{"compound": "Mg3HgTe4", "space_group": "P-43m", "method": "HSE06", "theoretical min. direct gap [eV]": 1.99, "theoretical Eg^SOC [eV]": 1.70}
{"compound": "In2GeTe", "space_group": "I-42d", "system": "(110)-oriented surface", "method": "r2SCAN", "surface energy [J/m2]": 0.5}